HSE06 predicts that GdAu2Si2 (P4/nmm, tetragonal) has an E_f of -0.54 eV atom⁻¹.
PBEsol predicts that Au4Mg3 (Immm, orthorhombic) has an E_f of -0.54 eV atom⁻¹.
PET-OMat-S (machine-learned potential) predicts that FeMnPtAu5 (Pmm2) has an E_f of 0.00 eV atom⁻¹.
WC predicts that CaGe4O4 (I41/amd) (remark: doubtful: it includes the strain energy of another functional's geometry) has an E_f of -0.74 eV atom⁻¹.
RPA@PBEsol gives Rh2MnIn (P4/mmm) (remark: doubtful: it includes the strain energy of another functional's geometry) an E_f of -0.43 eV atom⁻¹.
PET-OMAD-S (machine-learned potential) predicts that GeSi8C (R3m) has an E_f of 0.18 eV atom⁻¹.
PBEsol gives CaLaIrAu (Amm2, orthorhombic) an E_f of -0.64 eV atom⁻¹.
SevenNet-0 (machine-learned potential) gives TiVInC (P63mc, hexagonal) an E_f of -0.57 eV atom⁻¹.
r2SCAN gives Zr5Ni2Ag (P-4m2, tetragonal) an E_f of -0.03 eV atom⁻¹.
r2SCAN predicts that Sr2Mg2ZnGa3Si4 (Cm, monoclinic) has an E_f of -0.25 eV atom⁻¹.
r2SCAN+rVV10 gives Ge6NbTe8 (R-3, rhombohedral) an E_f of -0.01 eV atom⁻¹.
PET-MAD-S 1.6 (machine-learned potential) gives PbSnZn2Te4 (P3m1, trigonal) an E_f of -0.37 eV atom⁻¹.